{"compound": "amorphous indium zinc oxide with an atomic In:Zn ratio of 2:1", "system": "In atom (bonded to 5 O at 2.04 to 2.22 Å), defect-free, melt-quenched sample 8", "method": "DFT (r2SCAN)", "remark": "such values missed their lab check, which had only other elements; a learned potential made the glass; the sign means little, as η is near 1", "quadrupole coupling C_Q of ¹¹⁵In [MHz]": 148, "field-gradient asymmetry η": 0.98}